tetragonal SnCuO2 (P4mm) by r2SCAN (remark: doubtful: it includes the strain energy of another functional's geometry) → formation energy -0.9 eV/atom
cubic perovskite BiGaO3 by PBEsol → formation energy -1.5 eV/atom
tetragonal Cu2SiO4 (I41/amd) by MACE-MPA-0 (machine-learned potential) (remark: doubtful: it relaxed to a cell whose proportions differ from the given one's by over 8%; without LO-TO splitting) → highest zone-center phonon frequency 798 cm-1
cubic ordered Ba0.75Ca0.25Br2 (Pm-3m) by PBE → volume 37 Å³/atom
monoclinic ordered CdS0.8Se0.2 (C2/m) by SevenNet-l3i5 (machine-learned potential) → formation energy -0.5 eV/atom
monoclinic ordered Hf0.75Zr0.25O2 (C2/m) by LAK → mean electron effective mass 0.87 m_e
trigonal ordered CGe2.5Si2.5 (P3m1) by PET-OMat-S (machine-learned potential) → bulk modulus 79 GPa
CrNbTe4, sheet by PBEsol → work function 4.7 eV